We ran r2SCAN+rVV10 on the band of the antisymmetric Hf-N stretch of N bonded to two C and Hf (mixed with the rock of CH3 bonded to N; symmetric N-C stretch of CH3 bonded to N; one mode per cell) at the reacting site after the step O-H* + HfCp(NMe2)3 → O-Hf(NMe2)3* + CpH on α-cristobalite SiO2(101) slab bearing 4.9 single silanols (≡Si-OH) per square nanometer of surface (lateral cell size 1.6 nm²) (remark: not checked against measurements; the product may have lower forms) and found that its surface-normal component of the infrared intensity per cell is 0.8 km/mol.